HfMoN2 (P-6m2, hexagonal); DFT (PBEsol); lattice constant a: 2.928 Å; lattice constant c: 5.766 Å